{"compound": "gaseous ReO3F⁺", "system": "doublet, cation of: fluorotrioxorhenium", "method": "ωB97X-D3(BJ)", "largest O-Re-O angle [degrees]": 108}